CsPH2 [Amm2] by a fit to the RPA's screening (on r²SCAN's bands) => inverse range of the screening 1.15 Å⁻¹
K2Ge2O5 [R3] by a fit to the RPA's screening (on r²SCAN's bands) => inverse range of the screening 1.36 Å⁻¹
Ca1 H6 Li2 Sr1 [No. 225] by a fit to the RPA's screening (on r²SCAN's bands) => inverse range of the screening 1.25 Å⁻¹
In1 Na1 S2 [No. 166] by a fit to the RPA's screening (on r²SCAN's bands) => inverse range of the screening 1.25 Å⁻¹
F6 Pb2 Zn1 [No. 42] by a fit to the RPA's screening (on r²SCAN's bands) => inverse range of the screening 1.35 Å⁻¹
Ag2S [Cmcm] by a fit to the RPA's screening (on r²SCAN's bands) => inverse range of the screening 1.35 Å⁻¹
Na6(C2)(CN2)2 [C2/m] by a fit to the RPA's screening (on r²SCAN's bands) => inverse range of the screening 1.28 Å⁻¹
As1 Ba1 H1 Mg1 [No. 156] by a fit to the RPA's screening (on r²SCAN's bands) => inverse range of the screening 1.17 Å⁻¹
Cl2 Na1 Tl1 [No. 166] by a fit to the RPA's screening (on r²SCAN's bands) => inverse range of the screening 1.20 Å⁻¹
wurtzite-derived Zn2PN3 by a fit to the RPA's screening (on r²SCAN's bands) => inverse range of the screening 1.47 Å⁻¹
K2 Li2 S4 Ti1 [No. 132] by a fit to the RPA's screening (on r²SCAN's bands) => inverse range of the screening 1.22 Å⁻¹
rhombohedral BiAlO3 [R3c] by a fit to the RPA's screening (on r²SCAN's bands) => inverse range of the screening 1.42 Å⁻¹
pyrochlore Lu2Sn2O7 by a fit to the RPA's screening (on r²SCAN's bands) => inverse range of the screening 1.46 Å⁻¹
Cl1 In1 [No. 63] by a fit to the RPA's screening (on r²SCAN's bands) => inverse range of the screening 1.17 Å⁻¹
Cu2 Se4 Si1 Zn1 [No. 31] by a fit to the RPA's screening (on r²SCAN's bands) => inverse range of the screening 1.25 Å⁻¹
Cl1 I1 N2 Zn4 [No. 31] by a fit to the RPA's screening (on r²SCAN's bands) => inverse range of the screening 1.29 Å⁻¹
otavite (CdCO3) [R-3c] by a fit to the RPA's screening (on r²SCAN's bands) => inverse range of the screening 1.45 Å⁻¹
Ge1 Mg3 Se4 [No. 139] by a fit to the RPA's screening (on r²SCAN's bands) => inverse range of the screening 1.19 Å⁻¹
imiterite (Ag2HgS2) [P21/c] by a fit to the RPA's screening (on r²SCAN's bands) => inverse range of the screening 1.33 Å⁻¹
cubic perovskite CsSnBr3 by a fit to the RPA's screening (on r²SCAN's bands) => inverse range of the screening 1.03 Å⁻¹
Ga1 Li1 O2 [No. 92] by a fit to the RPA's screening (on r²SCAN's bands) => inverse range of the screening 1.36 Å⁻¹
ordered Hg0.5Cd0.5S [No. 122] by a fit to the RPA's screening (on r²SCAN's bands) => inverse range of the screening 1.21 Å⁻¹
Cl1 In1 Te1 [No. 14] by a fit to the RPA's screening (on r²SCAN's bands) => inverse range of the screening 1.17 Å⁻¹